Computed values

| compound | space group | method | remark | result |
|---|---|---|---|---|
| RbHgBrCl2 | Cmcm | HSE06 hybrid DFT | - | calculated smallest direct gap 3.07 eV; calculated band-gap energy (incl. SOC) 2.80 eV; calculated lowest direct bandgap including spin-orbit interaction 2.95 eV |
| HfPdAuIn | F4̄3m, No. 216 | r2SCAN meta-GGA | - | calculated E_gap 0.00 eV |
| EuCrAmZrO₆ | F4̄3m, No. 216 | r2SCAN+U | - | Eu-projected spin moment magnitude from a calculation with spin-orbit coupling 6.59 μ_B; Cr-projected spin moment magnitude from a calculation with spin-orbit coupling 2.33 μ_B; Am-projected spin moment magnitude from a calculation with spin-orbit coupling 5.95 μ_B; total spin magnetic moment with spin-orbit coupling 15.82 μB per formula unit |
| Cs₃BiV₂O₈ | P3̄m1, No. 164 | r2SCAN shifted to the HSE06 gap + spin-orbit coupling | - | refractive index perpendicular to the c axis at 589 nm 2.05; index of refraction along c at a wavelength of 589 nm 2.03 |
| ordered BeTe₀.₆Se₀.₄ | I4̄m2, No. 119 | r2SCAN meta-GGA | - | incompressibility 66 GPa |
| K₂CaUSe₄ | P2/m, No. 10 | r2SCAN+rVV10 | - | density 4.74 g/cc |
| CaLaNiCu | Amm2, No. 38 | r2SCAN meta-GGA | - | formation energy from the elements -0.16 eV per atom |
| Sr₂Ni₃CuGe₂ | P3m1, No. 156 | r2SCAN meta-GGA | - | shear modulus G 35.8 GPa; Young's modulus E 92.9 GPa; negative ratio of transverse to axial strain 0.30; density 6.02 g/cc; bulk modulus (K) 72.9 GPa; AU 2.5 |
| Ba₃Y₂ReO₉ | P3̄m1, No. 164 | HSE06 hybrid DFT | - | calculated smallest direct gap 1.39 eV |
| Rb₂Se₃ | Cmc2₁, No. 36 | r2SCAN+rVV10 shifted to the HSE06 gap | - | na(589 nm) 3.31; refractive index at 589 nm for light polarized along b 2.11; index of refraction along c at a wavelength of 589 nm 2.40 |
| K₂La(NO₃)₅·2H₂O | Fdd2, No. 43 | r2SCAN meta-GGA | - | La NQCC (absolute value) 10.7 MHz; max. NQR freq. (La) 2.22 MHz |
| (AsCl₄)(AsF₆) | P4/n, No. 85 | r2SCAN+rVV10 | - | fluorine 2p occupation number per atom 5.6; normalized first moment of the occupied F 2p projected density of states about the VBM -1.87 eV |
| Ta₄Nb₄W | I4/mmm, No. 139 | r2SCAN meta-GGA | - | DOS at EF with SOC 1.15 per eV per atom; atomisation energy per atom including spin-orbit effects 7.04 eV per atom |
| CrS₂IO₈ | C2/m, No. 12 | r2SCAN+U | - | conduction-band density-of-states effective mass 4.2 mₑ; NC (300 K) 2.1e+20 cm⁻³; splitting between the lowest CB and the next like-spin CB 0.03 eV; mh* 5.1 mₑ; valence band DOS mass 7.7 mₑ; Nv at room temperature 5.3e+20 cm⁻³ |
| Rb₃NdAc₂S₆ | C2/m, No. 12 | r2SCAN+rVV10 | 4f levels left out | ΔE_hull 5 meV/atom; density 4.63 g/cc |
| Sn(OH)Br | C2/m | r2SCAN+rVV10 | - | ΔE_hull 6 meV/atom; atomization energy per atom 3.61 eV per atom; density 4.88 g/cc; formation energy per atom including spin-orbit coupling -1.070 eV per atom |